DFT results

a-InGaZnO4 at a low density of 5.24 g/cm³, Zn atom (neighbours O at 1.87, 1.89, 2.09 and 2.12 Å; nearest metal In at 2.93 Å; 2.89 Å from the defect) at interstitial H (charge +1; as a hydroxyl; nearest metals In at 2.8 Å, Zn at 2.9 Å, In at 3.0 Å, Zn at 3.0 Å and In at 3.1 Å); r²SCAN (remark: such values missed their lab check; a learned potential made the glass; includes a lasting rearrangement of the glass; the sign means little, as η is near 1); ⁶⁷Zn NQCC (C_Q): -31.4 MHz; electric-field-gradient (EFG) asymmetry η: 0.90
the reaction C2H6* → 2 CH3* on N-terminated ε-TaN(10-11); harmonic transition-state theory on optB88-vdW//rev-vdW-DF2 (remark: the same calculation in rev-vdW-DF2 missed its lab check on barriers); decadic logarithm of the forward rate coefficient in s⁻¹ at 200 °C: -5.2; decadic logarithm of the forward rate coefficient in s⁻¹ at 300 °C: -2.1; decadic logarithm of the forward rate coefficient in s⁻¹ at 400 °C: 0.1; common logarithm of the rate constant of the back reaction in s⁻¹ per site, at 300 °C and unit coverages: -11.2; log10 of the fraction of gas-phase collisions with the surface that lead to reaction at 300 °C: -12.3